Calculated properties

Sn3TeSe6 [P21/m], 119Sn Mössbauer spectrum
functional: r2SCAN+rVV10
average isomer shift relative to CaSnO3 or SnO2: 2.79 mm/s

NiLi2Cl4 [Cmmm]
functional: r2SCAN+U shifted to the HSE06 gap
refractive index for 589 nm light polarised parallel to the a-axis: 1.79
refractive index nb at 589 nm: 1.80
refractive index at 589 nm for light polarized along c: 1.82

B2O3 [R-3c]
functional: r2SCAN+rVV10
valence-band separation Ev1 − Ev2: 0.00 eV

Sr6Ag3Fe5O10Se4 [C222]
functional: DFT-r2SCAN
net magnetic moment μ: 0.1 μ_B/atom